When the reaction cyclo[CH2CH2CH2CH2CH2CH]* → cyclo[CH2CH2CH2CH2CHCH]* + H* on Ru(10-11) is calculated with harmonic transition-state theory on rev-vdW-DF2 (remark: this method missed its lab check on barriers), the log10(kf/s⁻¹) at 200 °C is 11.2, the log10(kf/s⁻¹) at 300 °C is 11.7, the log10(kf/s⁻¹) at 400 °C is 12.0 and the log10 of the reverse reaction rate per site in s⁻¹ at unit coverages and 300 °C is 5.5.
When the reaction Mo(N(CH3)2)2* + H* → Mo(N(CH3)2)* + HN(CH3)2* on Si-terminated hexagonal MoSi2(10-11) is calculated with harmonic transition-state theory on rev-vdW-DF2 (remark: this method missed its lab check on barriers; a lower path, on which other bonds change too, may exist), the common logarithm of the rate constant of the forward reaction in s⁻¹ per site, at 200 °C and unit coverages is -2.5, the common logarithm of the rate constant of the forward reaction in s⁻¹ per site, at 300 °C and unit coverages is 0.5, the common logarithm of the rate constant of the forward reaction in s⁻¹ per site, at 400 °C and unit coverages is 2.5 and the log10 of the reverse reaction rate per site in s⁻¹ at unit coverages and 300 °C is 1.0.